Simulation summary

Formula	Case	Functional	Remark	Polycrystalline bulk modulus in the Hill approximation [GPa]	G_H [GPa]
monoclinic (P21/c) HfO2 with La on 3.12% of the cation sites and F on 1.56% of the anion sites	stress-free, one quasi-random Hf31LaO63F cell	r2SCAN+rVV10	not checked against measurements	181	99
t-HfO2 (P42/nmc)	no applied stress or strain	r2SCAN+rVV10	not checked against measurements	210	74